Calculations on a Si dopant on a Ge site in α-GeSe with DD-RSH-CAM yield a sole stable charge state of 0.00 e.
Calculations on the gas-phase reaction Si(NMe2)3(OMe) → Si(NMe2)3 + OMe with a collision-limit estimate on r2SCAN-D4//PBE0-D3(BJ) (remark: not checked against measurements) yield a log₁₀ of the upper-bound high-pressure-limit rate coefficient in s⁻¹ at 200 °C of -31.6, a log₁₀ of the upper-bound high-pressure-limit rate coefficient in s⁻¹ at 300 °C of -22.7 and a log₁₀ of the upper-bound high-pressure-limit rate coefficient in s⁻¹ at 400 °C of -16.4.
With PBEsol, we obtain for a SrTiO3/BaTiO3 superlattice (perovskite structure, (110) orientation) (Pc phase at zero stress, repeating sequence of 2 and 2 cation layers) (remark: not checked against measurements) a lowest zone-center optical phonon frequency of the 40-atom cell without LO-TO splitting of 81 cm^-1 and a maximum zone-center optical frequency ω_max for the 40-atom cell excluding LO-TO splitting of 806 cm^-1.
With RPBE-D3//r2SCAN+rVV10, we obtain for N2O on the fully Si–CH3 terminated Si(111) surface (intact molecule, surface coverage 0.87 nm^-2) (remark: not checked against measurements; at best metastable, as a reacted form is lower in r2SCAN+rVV10) an energy of adsorption, negative when adsorption is favorable of -0.14 eV.